DFT results

crystal; system; theory; remark; ground-state q_Bader(C) [e]; Bader charge on core-ionised C, counting the hole's positive charge [e]; Bader electron gain ΔN of the adsorbate in response to core ionization (overestimates the transferred charge)
a-SiO2 (4.1 Si-CH3/nm²); "C atom (in a molecule with no bond to the surface; bonded to N and 2 C; C-N 1.38 Å, C-C 1.40 to 1.41 Å) of intact adsorbed benzotriazole, surface coverage 0.69 nm⁻²"; r²SCAN on r²SCAN+rVV10 geometries; one small patch, and a learned potential made the glass; 0.43; -0.85; 0.07